Calculated properties

adsorbate-free Al(111), surface Al atom (bonded to 5 Al, and to O and N of the adsorbate; 0.4 Å above the adsorbate-free surface's top heavy atom) beside intact adsorbed N2O, adsorbed at a surface density of 0.91 × 10¹⁴ per cm² by PBEsol ΔSCF on r2SCAN+rVV10 geometries (remark: its lab check passed, but had no case like this; at best metastable, as a reacted form is lower) → Al 2p3/2 core-level binding energy (CLBE, Fermi-level reference, aligned to one measured peak) 73.13 eV, ΔE_B(Al 2p3/2) relative to the substrate line 0.48 eV
bare amorphous Al2O3, surface Al atom (bonded to 3 O, and to Cl of the adsorbate; 0.1 Å below the adsorbate-free surface's top heavy atom) beside reacted SiMe3Cl (split into C3H9Si (on O) and Cl (on Al)), coverage 0.90 per nm² by r2SCAN ΔSCF on r2SCAN+rVV10 geometries (remark: its lab check passed, but had no case like this; one small patch, and a learned potential made the glass; its calibration, in a metal, may not carry over; other products may be lower) → Al 2p3/2 core-level binding energy (CLBE, from the surface's pre-adsorption vacuum level, aligned to one measured peak) 80.04 eV
AlN(0001), with NH2 on three in four of the top Al atoms and NH3 on the rest, surface Al atom (bonded to 3 N, and to O of the adsorbate; 1.9 Å below the adsorbate-free surface's top heavy atom) beside reacted CO2 (turned into CH2NO2 (with NH2 from the slab, on Al)), coverage 1.00 per nm² by PBEsol ΔSCF on r2SCAN+rVV10 geometries (remark: its lab check passed, but had no case like this; the slab has an unscreened polarization field; the slab's own field lowers the top's lines by roughly 0.55 eV against the substrate's; its calibration, in a metal, may not carry over; other products may be lower) → Al 2p3/2 core-level binding energy (CLBE, from the surface's pre-adsorption vacuum level, aligned to one measured peak) 77.46 eV
amorphous HfO2 with a surface OH density of 6.7 nm⁻², Al atom (in C4H10AlO; bonded to O and C, and to 2 O of the surface) of the adsorbed product of the step O-H* + AlMe2(OiPr) → O-AlMe(OiPr)* + CH4, adsorbed at a surface density of 0.84 × 10¹⁴ per cm² by r2SCAN ΔSCF on r2SCAN+rVV10 geometries (remark: its lab check passed, but had no case like this; one small patch, and a learned potential made the glass; its calibration, in a metal, may not carry over; the product may have lower forms) → Al 2p3/2 core-level binding energy (CLBE, from the surface's pre-adsorption vacuum level, aligned to one measured peak) 77.96 eV
hydroxylated rutile SnO2(110), with 4.7 terminal OH and 4.7 bridging OH per nm², Al atom (in C2H6Al; bonded to 2 C, and to 2 O of the surface) of the adsorbed product of the step O-H* + AlMe3 → O-AlMe2* + CH4, coverage 0.78 per nm² by PBEsol ΔSCF on r2SCAN+rVV10 geometries (remark: its lab check passed, but had no case like this; its calibration, in a metal, may not carry over; the product may have lower forms) → Al 2p3/2 core-level binding energy (CLBE, from the surface's pre-adsorption vacuum level, aligned to one measured peak) 78.05 eV